r2SCAN gives Nb substituting for Hf in a stack of amorphous HfO2 sandwiched between TiN(001) electrodes (at interface 1, 2.1 Å away from the last atomic plane of the electrode, bonded to 1×N and 5×O, 8.6×10¹³ cm⁻²) (remark: one site in one model; not checked against measurements) a formation energy at the electrode's Fermi level (against bcc Nb and hcp Hf) of 2.55 eV.

LAK gives the Mg_Hf substitution in amorphous HfO2 and amorphous SiO2 stacked between TiN(001) electrodes with 1.7 more O atoms per nm² (2.5 Å from the electrode's outer plane at interface 1 (with the amorphous HfO2), at a site bonded to 1 N + 6 O, 8.6×10¹³ per cm²) (remark: one site in one model; not checked against measurements) a defect formation energy at the electrode's E_F, with hcp Mg and hcp Hf as reservoirs of 0.96 eV.